Simulation summary

We ran HSE06 on In$_{3}$AsS$_{3}$ [Cm] and found that its lattice constant a is 13.82 Å, its b is 4.084 Å, its c-axis lattice parameter is 7.167 Å, its ρ is 4.299 g/cc, its average distance from each atom to its closest neighbor is 2.471 Å and its lattice angle β of the conventional cell is 100.1 °. We ran SCAN on Sc5YN6 [Pmmm] and found that its theoretical energy band gap is 0.4 eV. When IrAl$_{5}$ [Pmmm] (+2.4% biaxial strain parallel to (010), zero out-of-plane strain) is calculated with PET-OMAD-S (machine-learned potential), the softest optical mode frequency at q = 0 (negative if unstable) is 96.79 cm⁻¹. When Ca$_{3}$Sc$_{4}$O$_{9}$ [R$\bar{3}$] is calculated with r2SCAN, the electron effective mass is 1.03 m_e. When HfZrSi [P4/nmm] is calculated with HSE06, the softest optical mode frequency at q = 0 (negative if unstable) is 100.3 cm⁻¹. When Sc$_{2}$TeSe [P$\bar{6}$m2] is calculated with PET-OMAD-S (machine-learned potential), the B$_{0}$ is 76 GPa. When V$_{2}$PdAgS$_{4}$ [P$\bar{3}$m1] is calculated with TM, the DOS within ~0.2 eV of E$_{F}$ is 0.410 states/eV per atom. When InAu$_{5}$Al [P4/mmm] is calculated with PET-OMat-S (machine-learned potential), the softest optical mode frequency at q = 0 (negative if unstable) is 40.76 cm⁻¹. We ran PBEsol on NiCo2Pd [P4mm] and found that its ρ is 10.16 g/cc, its average distance from each atom to its closest neighbor is 2.461 Å, its lattice constant a is 2.571 Å, its c-axis lattice parameter is 6.991 Å and its average distance from the Ni site to its 12 nearest neighbors is 2.546 Å. We ran Hartree-Fock on Ni$_{2}$SiO$_{4}$ [Fd$\bar{3}$m] (under biaxial strain of -0.8% in the (110) plane) and found that its total magnetic moment per atom is 0.6 Bohr magnetons per atom. When SrPd2Al3 [P6/mmm] is calculated with HISS, the theoretical energy band gap is 0.0 eV. When NbZrAg [I4mm] is calculated with HSE06 (remark: doubtful: it includes the strain energy of another functional's geometry), the heat of formation is 0.1 eV/atom. We ran PET-OMAD-S (machine-learned potential) on In$_{2}$Ga$_{4}$P$_{3}$Sb$_{3}$ [P3m1] and found that its softest optical mode frequency at q = 0 (negative if unstable) is 27.49 cm⁻¹. We ran MACE-MPA-0 (machine-learned potential) on RbCaAuS$_{2}$ [Cmme] and found that its atomic volume is 31 Å^3/atom. When Nb$_{4}$N$_{3}$ [R$\bar{3}$m] is calculated with r2SCAN+SOC, the DOS within ~0.2 eV of E$_{F}$ is 0.437 states/eV per atom. We ran r2SCAN+SOC on Nb$_{6}$CN$_{5}$ [P$\bar{3}$m1] and found that its atomic volume is 11 Å^3/atom.